DFT results

| Crystal | Symmetry | Functional | Remark | Formation energy [eV atom⁻¹] |
|---|---|---|---|---|
| ScCr₅ | C2/m, monoclinic | MS-PBEl | doubtful: it includes the strain energy of another functional's geometry | 0.42 |